HSE06 under pressure (with r2SCAN+rVV10's cells and pressures) run on trigonal Cs3Er2Br3Cl6 in P-3m1 (remark: 4f levels left out) finished: HSE06 minimum direct gap deformation potential dE_g^dir/d ln V = 1.01 eV